* Al2La (Fd-3m, #227), 0.2 at.% excess La: RPBE + dilute-defect thermodynamics (remark: the same calculation in r2SCAN missed its lab check on diffusion in compounds; a lower path may exist) Arrhenius activation energy of diffusion by La interstitials at 300 °C, including defect formation and migration 4.41 eV